Crystal & Case & Theory & Remark & Result \\
\hline
Sc replacing Al at the coincidence heterointerface of Al₃Sc(111) and the N-terminated (0001) face of WC-prototype TaN & single antisite per 0.87 nm², domain-matched 1:4 in surface cells, rotated 0°, residual strain of -1.6% and -1.6% in the TaN & DFT-PBEsol & the same calculation in r2SCAN missed its lab check; an idealized interface, with no sites tried inside the TaN; the conductor would break within itself first; the fracture surfaces are metastable & negative of the Rice–Wang embrittling potency for an antisite atom on the Al₃Sc fracture surface 1.21 eV \\
Al substituting for Ni at the coincidence interface of NiAl(110) with Si-terminated 3C-SiC(111) & one antisite atom per 1.16 nm², matched at 10:14 surface cells, rotated by 10.9°, SiC strained by 1.4% and -0.6% & DFT-PBEsol & the same calculation in r2SCAN missed its lab check; an idealized interface, with no sites tried inside the SiC; a lower, rearranged form isn't counted; a lower, rearranged form on a fracture surface isn't counted & negative of the Rice–Wang embrittling potency for an antisite atom on the NiAl fracture surface -0.52 eV \\